PBE0-D3(BJ) predicts that gaseous CuH has a dipole moment of 2.61 D, a HOMO energy of -6.66 eV, a theoretical HOMO-LUMO gap of 4.70 eV, a zero-point energy of 11.7 kJ/mol, a standard entropy at 298 K of 196 J/(mol K) and a harmonic wavenumber of the strongest infrared band of 1954 cm-1.

PBE0-D3(BJ) gives gaseous In(NMe2)2 a dipole moment of 0.01 D, a HOMO energy of -5.43 eV, a theoretical HOMO-LUMO gap of 2.42 eV, a zero-point energy of 422.8 kJ/mol, a standard entropy at 298 K of 440 J/(mol K) and a harmonic wavenumber of the strongest infrared band of 2954 cm-1.